{"compound": "orthorhombic La5FeAg2", "space_group": "Pbam", "system": "(100) face, 9.1-Å-thick slab", "method": "GGA-PBEsol", "work function [eV]": 2.79}
{"compound": "ilmenite nickel titanium oxide", "system": "Si at the Ni position, 1 out of 8", "method": "GGA-PBEsol", "remark": "not the ground state", "substitutional energy [eV]": -3.56}
{"compound": "tetragonal ordered In0.2Al0.8P", "space_group": "I-4m2", "system": "neutral In vacancy, 50 atoms per supercell", "method": "PBE0", "calculated largest Eg near the Fermi energy [eV]": 1.248, "calculated highest occupied to lowest unoccupied eigenvalue gap [eV]": 0.000, "total spin moment ms of the cell [μ_B]": 1, "highest spin moment of any atom [μ_B]": 0.135}
{"compound": "SrAu6Ge", "space_group": "R-3m", "system": "(11-20) surface, 6.9 Å film", "method": "HSE", "remark": "doubtful: it includes the strain energy of another functional's geometry", "surface energy σ [J m-2]": 0.67}
{"compound": "Pb7STe6", "space_group": "C2/m", "system": "Na substituting for Pb (site 4 of 4), 1 in 21", "method": "HSE", "calculated largest Eg near the Fermi energy [eV]": 1.152, "calculated highest occupied to lowest unoccupied eigenvalue gap [eV]": 0.000}
{"compound": "hexagonal Mo2Ga2C", "space_group": "P6_3/mmc", "method": "DFT-LDA", "density of states within about 0.4 eV of the Fermi energy [states/eV per atom]": 0.430}
{"compound": "trigonal Ca3Cu2Zn2P4", "space_group": "P-3m1", "system": "neutral Zn on the P site (4-fold site), 44 atoms per supercell", "method": "r²SCAN", "average displacement of first-nearest-neighbor atoms away from the defect site [Å]": -0.007, "maximum displacement of a host atom from its unrelaxed position [Å]": 0.121}
{"compound": "trigonal Hf2ZrS4Te2", "space_group": "P-3m1", "system": "neutral Te vacancy, 36 atoms per supercell, pure elements as reference", "method": "rVV10", "formation energy [eV]": 2.73}
{"compound": "Sr2Zn3As2O2", "space_group": "I4/mmm", "system": "(100) surface, 8.1 Å film", "method": "r²SCAN", "CBM depth below vacuum [eV]": 3.08}
{"compound": "monoclinic HfTi2CrC4", "space_group": "C2/m", "system": "(010) face, 7.7-Å-thick slab", "method": "r²SCAN", "work function [eV]": 4.03}
{"compound": "Y3PtAl3Si2", "space_group": "P-62m", "system": "neutral Y-on-Al antisite, 27-atom cell", "method": "r²SCAN", "density of states within about 0.4 eV of the Fermi energy [states/eV per atom]": 0.386}
{"compound": "trigonal YIrBi", "space_group": "P31m", "system": "Hf at the Y position, 1 out of 9", "method": "r²SCAN", "substitutional energy [eV]": 0.63}
{"compound": "triclinic KAuHgS2", "space_group": "P-1", "system": "neutral S vacancy (site 1 of 2), 30 atoms per supercell, pure elements as reference", "method": "r²SCAN", "remark": "doubtful: it includes the strain energy of another functional's geometry", "formation energy [eV]": 1.40}
{"compound": "tetragonal NiCu6Zn", "space_group": "P4/mmm", "system": "neutral Ni on the Zn site, 32 atoms per supercell, pure elements as reference", "method": "r²SCAN", "formation energy [eV]": 0.35}
{"compound": "tetragonal In4SiCS2", "space_group": "I-42m", "method": "PBE0+SOC", "Hill-averaged shear modulus GH [GPa]": 33.54, "modulus of elasticity (Hill average) [GPa]": 86.85, "max. Γ phonon freq. (computed cell) [cm^-1]": 585.9, "mixing energy relative to In2CS and In2SiS in the P-4m2 structure [meV atom⁻¹]": -1.568, "Hill-averaged Poisson ratio": 0.295, "speed of sound (longitudinal, polycrystalline) [km/s]": 4.827}
{"compound": "hexagonal ordered TiCl1.5Br1.5", "space_group": "P-62m", "system": "neutral native Cl interstitial, 24 atoms per supercell", "method": "r²SCAN+rVV10", "calculated largest Eg near the Fermi energy [eV]": 0.485, "calculated highest occupied to lowest unoccupied eigenvalue gap [eV]": 0.000}
{"compound": "orthorhombic In3Al2AsSb4", "space_group": "Imm2", "system": "neutral Sb on the In site (site 3 of 3), 30 atoms per supercell, pure elements as reference", "method": "r²SCAN+D4", "remark": "doubtful: it includes the strain energy of another functional's geometry", "formation energy [eV]": 1.85}
{"compound": "Ga2SiO5", "space_group": "Cmcm", "method": "HISS", "calculated largest Eg near the Fermi energy [eV]": 6.215, "calculated highest occupied to lowest unoccupied eigenvalue gap [eV]": 6.215}
{"compound": "tetragonal Rh4ZnGe2", "space_group": "P4/mmm", "system": "Li at the Zn position, 1 out of 4", "method": "HSE", "density of states within about 0.4 eV of the Fermi energy [states/eV per atom]": 0.288}
{"compound": "orthorhombic CrIr2", "space_group": "Cmcm", "method": "GGA-PBEsol", "calculated E_gap [eV]": 0.00}
{"compound": "rhombohedral Pd4Co3CuO8", "space_group": "R-3m", "method": "GGA-PBEsol", "formation energy [eV/atom]": -0.81}
{"compound": "trigonal LaScPd2Ga2", "space_group": "P-3m1", "system": "(10-10) face, 11.5-Å-thick slab", "method": "r²SCAN+SOC", "remark": "doubtful", "density of states within about 0.2 eV of the Fermi energy [states/eV per atom]": 0.749}
{"compound": "monoclinic Mg3InAlN4", "space_group": "Cc", "system": "neutral N vacancy (next to 2 Al and 3 Mg), 36 atoms per supercell, pure elements as reference", "method": "AM05", "remark": "doubtful: it includes the strain energy of another functional's geometry", "formation energy [eV]": 4.53}
{"compound": "cubic manganese aluminum", "space_group": "Pm-3m", "method": "PBEsol+DMFT", "highest long-lived on-site d-electron moment in the paramagnetic (PM) phase [μ_B]": 2.475, "largest instantaneous d-electron local moment [μ_B]": 2.912}